First-principles data

At the DFT-r2SCAN level, silver tin iridium sulfide (AgSnIrS$_3$) (#63) shows a mean Bader atomic volume of silver of 24.9 Å^3, a mean Bader atomic volume of tin of 21.4 Å^3, a mean Bader atomic volume of iridium of 16.0 Å^3 and a mean Bader atomic volume of sulfur of 21.4 Å^3.